Simulation summary

Calculations on Al2As2InN [Immm] with PET-OMAD-S (machine-learned potential) yield an arithmetic mean of the Voigt and Reuss shear moduli of 36.20 GPa, an aggregate Young's modulus Y (VRH) of 96.80 GPa, a polycrystalline Poisson's ratio ν (Hill average) of 0.337, a longitudinal wave speed c_L in a polycrystal of 5.033 km s⁻¹, a S-wave velocity of the polycrystalline material of 2.495 km s⁻¹ and a Debye temperature from elastic constants of 332.0 K. Calculations on C3Si2Ti [P3m1] (at 10 GPa) with PBEsol yield a min. optical phonon freq. at Γ (imag. as negative) of 25.66 cm^-1. With PBEsol0, we obtain for AlGa4N5 [R3m] a calculated E_g^dir of 4.155 eV. Measurements on Al0.2Ga0.8N (alloy, P63mc) find an optical gap of 3.88 eV (film, n-type, on sapphire, from transmission cut-off near 320 nm, nominal composition, optical transmission). Calculations on TiMoGe [Pmmn] with PET-OMAD-S (machine-learned potential) yield a bulk modulus B of 166 GPa. Calculations on K3Bi3TeS2Se3 [Cm] with SCAN (remark: doubtful) yield a direction-averaged hole mass m_h (harmonic mean) of 1.165 m₀. Calculations on S3SeSn2Zn2 [Cm] with HSE06 yield a calculated energy gap of 1.5 eV. With PET-MAD-S 1.6 (machine-learned potential), we obtain for As2Mg2Sr [P-3m1] a mean κ_lat (T = 300 K) of 7.179 W/m·K, a κ_lat ⊥ c at room temperature of 7.418 W/m·K, a lattice thermal conductivity in the c direction at room temperature of 6.702 W/m·K and an isotropic average of the lattice thermal conductivity tensor at room temperature in the absence of isotopic disorder of 7.252 W/m·K. With HSE06, we obtain for Sr2FeTaO6 [Fm-3m] (remark: not the ground state) a mass density of 6.727 g/cc, an average nearest-neighbor distance ⟨d_NN⟩ of 2.142 angstrom, an a-axis length of 7.946 angstrom and an average nearest-neighbor distance around Sr (CN = 12) of 2.809 angstrom.